Compound, Space group, System, Theory, Remark, Result
Mg3Cd, Fm-3m, on the lattice of Mg3Nd, r2SCAN, -, density of states within about 0.2 eV of the Fermi level 0.410 states/eV per atom; mean Fermi velocity 12.79 10⁵ m/s
ScGe2BiSe5, P3m1, -, r2SCAN+rVV10, -, volume 25.3 Å³/atom
ordered Hf0.5Ti0.5Al2, F-43m, -, PBEsol, -, "resistivity times mean free path, ρλ (mean over directions) 56.30 10⁻¹⁶ Ω m²; Poisson's ratio (Hill average) 0.181; longitudinal speed of sound in a polycrystal 6.665 km/s; transverse speed of sound in a polycrystal 4.159 km/s; elastic Debye temperature 537.6 K"
Ag2PtPd5, P2/m, -, OFR2, -, density of states within about 0.2 eV of the Fermi level 1.406 states/eV per atom
Ga7P3N2Sb2, R3m, -, r2SCAN, -, density 5.108 g/cm³; mean distance to the nearest neighbour 2.247 Å; lattice constant a 3.815 Å; lattice constant c 65.96 Å; mean distance from the N site to its 4 nearest neighbours 2.175 Å
Mo2VNbSe8, Pmm2, -, rVV10, without LO-TO splitting, highest zone-center phonon 312 cm-1
GaFe3Ge2, Cmmm, -, r2SCAN, -, volume 14.6 Å³/atom
K4SiGeP4, I222, -, LDA, without LO-TO splitting, highest zone-center phonon 454 cm-1
Mg3ZnSeTe3, Pmm2, -, AM05, -, volume 30.5 Å³/atom
Cu5Co, Cmmm, -, EAM (force field), -, volume 11.7 Å³/atom
ordered Ta0.25Nb0.75, P2/m, -, PBEsol+DMFT, -, calculated band gap 0.00 eV
Cd2STe, Pmn21, -, rVV10, -, volume 30.8 Å³/atom